Calculated properties

SnCa8Ge2 [#12] by r2SCAN meta-GGA => plasma frequency 1.69 eV, root-mean-square Fermi velocity 2.71 ×10⁵ m/s, resistivity–mean free path product (ρλ) 51.7 ×10⁻¹⁶ Ω m², smallest principal plasma frequency 1.08 eV, ωp,max 1.98 eV, best-axis ρλ 39.2 ×10⁻¹⁶ Ω m²
Ta2NbO6 [P42/mnm] by r2SCAN meta-GGA => modulus of rigidity (G) 112 GPa, Young's modulus of elasticity 292 GPa, lateral contraction ratio ν 0.30, mass density 8.58 g/cm³, modulus of hydrostatic compression 247 GPa, elastic anisotropy index Aᵁ 1.9